Calculated properties

Task: estimate the ωB97M-V/SMD//B3LYP-D4 result for the aqueous-phase hydrolysis of the Si-O linkage by water in the Si(OSiH<sub>3</sub>)(OH)<sub>2</sub>-OSiH<sub>3</sub> cluster representing SiO<sub>2</sub> (in neat water with 3 additional explicit waters, associative route) (remark: this method missed its lab check).
Answer: gas-phase electronic part of the Gibbs energy barrier at 25 °C 16.3 kJ/mol, continuum solvation part of the Gibbs energy barrier at 25 °C 2.2 kJ/mol, zero-point part of the Gibbs energy barrier at 25 °C 16.0 kJ/mol, thermal enthalpy part of the Gibbs energy barrier at 25 °C -7.2 kJ/mol and entropic (-TΔS) part of the Gibbs energy barrier at 25 °C 63.0 kJ/mol

Task: estimate the ωB97M-V/SMD//B3LYP-D4 result for the aqueous cleavage of the Si-O bond of Si(OSiH3)F2-OSiH3 (a cluster model of SiO2) by H2F3⁻ (3 further explicit waters, etchant at 1 mol/L, associative path) (remark: this method missed its lab check).
Answer: gas-phase electronic part of the Gibbs energy barrier at 25 °C -75.3 kJ/mol, continuum solvation part of the Gibbs energy barrier at 25 °C 37.0 kJ/mol, zero-point part of the Gibbs energy barrier at 25 °C 8.1 kJ/mol, thermal enthalpy part of the Gibbs energy barrier at 25 °C -3.1 kJ/mol and entropic (-TΔS) part of the Gibbs energy barrier at 25 °C 65.6 kJ/mol